DFT results

MACE-MPA-0 (machine-learned potential) run on ScAu₂Si in #63 finished: volume = 17.5 Å³/atom
r²SCAN+SOC run on ZrIrCu in Cmcm, (100) surface, 6.3 Å film finished: density of states within about 0.2 eV of the Fermi level = 0.587 states/eV per atom
r²SCAN+D3(BJ) run on Li3TaSSe3 in R3m, Cl substituting for Se, 1 in 12 finished: calculated widest gap near the Fermi level = 2.115 eV, calculated gap between filled and empty levels = 0.744 eV
PBEsol run on WPd₄ in #87, (001)-oriented surface, 9.6 Å film finished: work function = 5.02 eV
HSE06 run on TiS₂ in #141, aluminum-for-titanium substitution, 1 in 8 finished: substitution energy = 2.46 eV
HSE06 run on Rb₄AuICl₂ in #10 finished: calculated widest gap near the Fermi level = 3.799 eV, calculated gap between filled and empty levels = 3.799 eV
HSE06 run on Ni3Sn2Sb in Cmcm, (100) surface, 17.7 Å film finished: density of states within about 0.2 eV of the Fermi level = 0.391 states/eV per atom
PET-OMat-S (machine-learned potential) run on Li2LaBiSe4 in P2/m, Cl substituting for Se (next to 2 Bi, 1 La and 3 Li), 1 in 16 finished: substitution energy = -0.74 eV
HSE06 run on Rb in I4/mmm, (001) surface, 21.3 Å film finished: work function = 2.10 eV [measured: Rb (bcc, Im-3m): work function = 2.16 eV (polycrystal, photoelectric)]
r²SCAN run on RuPt₂ in #139, (001)-oriented surface, 17.5 Å film finished: calculated band gap = 0.00 eV
PBEsol+D3 run on Ag2AlF5, (010) film, about 14 Å thick (on the ordered crystal's own axes), with Br for the outermost F finished: calculated band gap = 0.52 eV
B3LYP run on Ge4SnSiN8 in R3m finished: calculated band gap = 3.25 eV